DFT results

1. near-interface arsenic vacancy at the Al₂O₃/In₀.₅Ga₀.₅As(001) interface with cation termination, 7.9 Å deep in In₀.₅Ga₀.₅As, measured from interface 1 (upper cation-terminated (001) face of In₀.₅Ga₀.₅As against Al₂O₃), 2 Ga + 2 In neighbours: TASK (remark: one site in one model; not converged with the cell's size; the same calculation in HSE06 missed its lab check) thermodynamic charge transition level ε(+1/-1) referenced to the In₀.₅Ga₀.₅As valence band maximum 0.63 eV
2. O vacancy with added F near the interface of orthorhombic Hf₀.₅Zr₀.₅O₂(100) on amorphous SiO₂, depth into orthorhombic Hf₀.₅Zr₀.₅O₂ from interface 1: 5.9 Å: HISS (remark: one site in one model; the same calculation in HSE06 missed its lab check) position of the +1/0 level above the valence-band top of orthorhombic Hf₀.₅Zr₀.₅O₂ 5.93 eV
3. clean GaSb(110), neutral S atom on Sb's site, 1.58 nm² cell: HSE06-D3(BJ)//r2SCAN+rVV10 (remark: r2SCAN+rVV10 missed its lab check; its electronic state is in doubt; may include the trapping of the dopant's carrier) E_seg (layer 6 → layer 3), negative if favorable -0.06 eV
4. H_i in the interface region of Al₂O₃ on In-terminated InAs(001), 7.1 Å into the InAs from interface 1, the upper cation-terminated (001) face of InAs against Al2O3, bonded to 1 As at charge +1, bonded to 1 In at charge -1: DFT-HSE06 (remark: one site in one model; one charge is only metastable; this method missed its lab check) thermodynamic charge transition level ε(+1/0) referenced to the InAs valence band maximum 1.34 eV, E_CBM(InAs) − ε(+1/0) -1.09 eV, (+1/0) charge transition level above the a-Al₂O₃ VBM 3.70 eV, conduction band minimum of amorphous Al₂O₃ minus the (+1/0) charge transition level 1.74 eV
5. Re at the symmetric [11̄00] tilt grain boundary with (112̄1) boundary plane in hcp Ru, solute at the Ru site with the most free volume, 1 atom per 0.84 nm²: DFT-r2SCAN (remark: this method missed its lab check) dopant or impurity segregation energy, bulk Ru substitutional site as zero (negative if trapped) -0.03 eV
6. corundum (aluminum(III) oxide), defect pair of substitutional F on the O site and substitutional F on the O site, charge -1, spin 1/2, about C1 symmetry, nucleus: Al with 5 O at 1.89 to 2.07 Å, 2.61 Å from the atom with the most spin: DFT-HSE06 (remark: this charge is never the stable one; the isotropic part lacks core polarization) aluminum-27 A-tensor principal value closest to zero 574 MHz, intermediate-magnitude principal component of A(²⁷Al) 574 MHz, largest-magnitude principal component of A(²⁷Al) 632 MHz
7. fluorinated bixbyite Y2O3(111), with 3.1 F per nm², ligand transfer F* + Si(CH3)4 → CH3* + SiF(CH3)3, which hands CH3 to a top Y atom (originally bonded to 3 O and 3 F), 1.94 nm² cell: RPBE//r2SCAN+rVV10 (remark: r2SCAN+rVV10 missed its lab check on barriers; the reagent may bind far more strongly at the surface's O) reaction barrier with respect to the adsorbed reactant 3.32 eV, highest overall barrier between any state and a later state, with the desorption step counted 3.56 eV
8. Si₀.₅Ge₀.₅(100)-(2×1):H (one H per dimer atom), etch step F2(g) → 2 F (together on its neighbour Si), with the surface's Si-Si and Si-Ge parted, and Si-Ge formed (the first reaction of F2 near the Si-Si back bond of (*Ge)(*GeH)(*Si)SiH), near the site: one Si that starts bonded to Si at 2.36, Si at 2.36, Si at 2.39 and Ge at 2.41 Å, 1.22 nm² cell: r2SCAN+rVV10 (remark: one random arrangement of the alloy) Δμ_⊥ per cell (initial surface → adsorbed products, outward positive) -0.10 e Å
9. molybdenum [Im3̄m, No. 229], (100) cleavage through a layer of substitutional Cd on Mo sites, 2.52 Cd atoms/nm² (1 per 4 primitive surface cells), charge-neutral supercell, cleaved between atomic layers 1.58 Å apart: DFT-r2SCAN (remark: r2SCAN probably overstates the clean faces' magnetism) rigid-body separation energy E_sep at a crack opening of 0.25 Å 0.367 J m-2, rigid-body separation energy E_sep at a crack opening of 0.45 Å 0.990 J m-2, rigid-body separation energy E_sep at a crack opening of 0.65 Å 1.715 J m-2, rigid-body separation energy E_sep at a crack opening of 0.9 Å 2.609 J m-2, rigid-body separation energy E_sep at a crack opening of 1.4 Å 4.058 J m-2, rigid-body separation energy E_sep at a crack opening of 2.2 Å 5.362 J m-2
10. amorphous Ga₂O₃ (a-Ga₂O₃), O atom (bonded to 2 Ga at 1.81 to 1.83 Å), no defects, quench #5: DFT-r2SCAN (remark: such values missed their lab check; a learned potential made the glass; the sign means little, as η is near 1) ¹⁷O quadrupolar coupling constant C_Q 4.87 MHz, quadrupolar asymmetry parameter η_Q 0.92
11. gallium mononitride, defect pair of substitutional P on the N site and substitutional Fe on the Ga site, charge +1, spin 2, about C3v symmetry, nucleus: Ga with 4 N at 1.94 to 1.96 Å, 3.24 Å from the atom with the most spin, mean of 6 alike: DFT-HSE06 (remark: may be spin-contaminated; the isotropic part lacks core polarization) isotropic hyperfine parameter a(⁶⁹Ga) 10.2 MHz, b(⁶⁹Ga) (axial hf term, A∥ = a + 2b) 1.48 MHz
12. elemental silicon [Fd3̄m, No. 227], Ti_i at the Frank partial (vacancy type), Burgers vector 1/3⟨111⟩, line along ⟨110⟩, fault plane (111), core structure: 5/7 ring, with every atom fourfold, one defect per 15.4 Å of line: DFT-r2SCAN (remark: this method missed its lab check; an electronic state is unsure) segregation energy to the dislocation for charge state +1, sign chosen so that positive means attraction 0.65 eV, segregation energy to the dislocation for charge state 0, sign chosen so that positive means attraction 1.07 eV
13. the reaction H2O* + F* → HF* + OH* on Ir(211) precovered with 12.8 F per nm², 1.09 nm² cell: rev-vdW-DF2 (remark: this method missed its lab check on clean surfaces' barriers; the layer rearranges into a higher form than its reference, and a lower one may exist; an adsorbed state may be short-lived) reverse barrier referenced to the products adsorbed separately 0.03 eV
14. HfO2 [Pca21], N on O's site next to Sr on Hf's site, charge +2, at a 3-fold site of O, C1 symmetry, local vibrational mode: the 2nd highest of 2, an asymmetric O-N-O stretch: DFT-r2SCAN (remark: its lab check passed, but had no case like this) Δω_harm (¹⁴N → ¹⁵N at the defect N) -18.1 cm^-1, change in harmonic vibrational frequency on ¹⁸O labelling of one ¹⁶O lying 1.37 Å from the N of the defect -15.7 cm^-1
15. the transition state of the gas-phase ligand exchange Sn(CH3)4 + Si2H6 → SnH(CH3)3 + CH3SiH2SiH3, singlet path: ωB97X-D3(BJ) interatomic distance R(Sn-C) of the cleaving bond 2.40 Å, order of the breaking tin-carbon bond from Mayer analysis 0.45, interatomic distance R(Si-H) of the cleaving bond 1.62 Å, order of the breaking silicon-hydrogen bond from Mayer analysis 0.55, length of the developing tin–hydrogen bond 2.09 Å, Mayer bond order (MBO) of the Sn–H bond being formed 0.28
16. amorphous Ga-Zn oxide (Ga:Zn = 5:1), Ga atom (bonded to 4 O; 2.97 Å from the defect) at interstitial H (charge -1; as H on metal; nearest metals Ga at 1.5 Å, Ga at 2.4 Å, Ga at 2.6 Å, Ga at 3.0 Å and Ga at 3.1 Å): HSE06 on r2SCAN geometries (remark: such values missed their lab check; a learned potential made the glass; usually not the lowest form at this charge) nuclear quadrupole coupling constant C_Q of ⁷¹Ga 11.3 MHz
17. hydroxylated anatase TiO2(001), with 4.7 terminal OH per nm², C atom (in C9H24N3Ti; bonded to 2 H, N and C; one of 3 alike) of the adsorbed product of the step O-H* + Ti(NEtMe)4 → O-Ti(NEtMe)3* + HNEtMe, coverage 0.78 per nm²: r2SCAN+rVV10 (remark: the real surface's full reconstruction is left out; the product may have lower forms) d(C–H) 1.10 Å, d(C–N) 1.46 Å, bond length d(C-C) 1.52 Å, vertical offset Δz from the highest non-H atom of the pre-adsorption surface 2.9 Å
18. ordered Hf₀.₅Zr₀.₅O₂ [Pc, No. 7], defect pair of substitutional Ga on the Hf site and substitutional F on the O site, polar orthorhombic phase, Hf and Zr in alternate (001) planes, charge +1, spin 1/2, on the O site with 2 Hf and 1 Zr at a mean 2.11 Å, about C1 symmetry, nucleus: O with 1 Hf at 2.05 Å and 2 Zr at 2.05 to 2.17 Å, 2.76 Å from the atom with the most spin: r2SCAN on HSE06 geometries (remark: a lower, rearranged state exists) eQV_zz/h at the ¹⁷O nucleus -1.60 MHz, site spin magnetisation (Voronoi-cell integration) 0.040 electrons
19. non-crystalline In–Ga–Zn oxide with [In]:[Ga]:[Zn] = 1:4:1, O atom (bonded to 1 In, 1 Ga and 1 Zn; 3.86 Å from the defect) at an O vacancy (charge +2; the missing O was bonded to 2 Ga and 1 Zn; nearest metals Ga at 1.9 Å, Zn at 2.1 Å, Ga at 2.6 Å, Ga at 3.4 Å and Ga at 3.4 Å): DFT-r2SCAN (remark: not checked against measurements; a learned potential made the glass; includes a lasting rearrangement of the glass; without the cell's charged background, about 0.2 eV higher per unit of positive charge; with the core hole its sign may differ) initial-state O 1s core-level binding energy shift relative to the O average in the defect-free film -0.23 eV, ΔE_B(O 1s, initial state) with respect to the same site in the defect-free cell 0.04 eV
20. HCl on the Si-terminated RhSi(011) surface (MnP type, axes b < a < c) with a precoverage of 8.8 Cl per nm², surface cell area 1.58 nm²: RPBE//rev-vdW-DF2 (remark: the same calculation in rev-vdW-DF2 missed its lab check on clean surfaces; it binds differently on the clean surface) change in adsorption energy relative to the clean surface (positive = weaker binding) 0.64 eV
21. reaction iPr-amd* → CH3CH(CH3)NC(CH3)NC(CH3)CH3* + H* on Al-terminated NiAl(100), iPr-amd: N,N'-diisopropylacetamidinate: rev-vdW-DF2 C–H distance in the transition state, breaking bond 1.61 Å, imaginary frequency of the transition state (magnitude, rigid slab) 601 cm^-1, net charge on the adsorbate at the saddle point (Bader partitioning) -2.46 e, E_ZPE(TS) − E_ZPE(IS) -0.21 eV
22. homogeneous gas reaction in which SiHCl(CH₃)₂ and BH₃ swap ligands to yield SiH₂ClCH₃ and BH₂CH₃: ωB97M-V//ωB97X-D3(BJ) (remark: not checked against measurements) activation enthalpy at 298 K relative to the separated reactants on the singlet surface 51.2 kJ/mol
23. Be [P63/mmc], in shear on (0001) along [2-1-10], other stresses relaxed: DFT-r2SCAN shear stress based on instantaneous area at a shear strain γ of 17.5% 20.1 GPa, shear stress based on instantaneous area at a shear strain γ of 19.2% 19.4 GPa, shear stress based on instantaneous area at a shear strain γ of 21% 18.0 GPa
24. single Mn adatom on clean GaAs(110): rev-vdW-DF2 (remark: the same calculation in r2SCAN+rVV10 missed its lab check on metal adatoms) ΔE_ads from the free atom (negative = exothermic) -2.147 eV